{"formula": "Si3N4 (amorphous, surface NH2: 4.3 nm⁻², surface NH: 4.3 nm⁻²)", "case": "band of the rock of NH2 bonded to Si (the lower in wavenumber of 2 such; one mode per cell) at the reacting site after the step N-H* + HfCl4 → N-HfCl3* + HCl, 1.2 nm² supercell", "xc": "r²SCAN+rVV10", "remark": "such values missed their lab check in r2SCAN+rVV10; one small patch, and a learned potential made the glass; the product may have lower forms", "harmonic wavenumber [cm-1]": 847}
{"formula": "α-cristobalite SiO2(101) with 4.9 single silanols per nm²", "case": "band of the O-H stretch of weakly hydrogen-bonded OH bonded to Si (the 2nd highest in wavenumber of 3 such; one mode per cell) at the reacting site after the step Zr-O-H* + HfCl4 → Zr-O-HfCl3* + HCl (earlier: ZrCl4 binds at O-H and loses Cl as HCl, then H2O replaces the grafted group's Cl with OH, releasing HCl (three times)), 1.6 nm² cell", "xc": "GGA-PBEsol", "remark": "such values missed their lab check in r2SCAN+rVV10; the product may have lower forms", "harmonic wavenumber [cm-1]": 3536}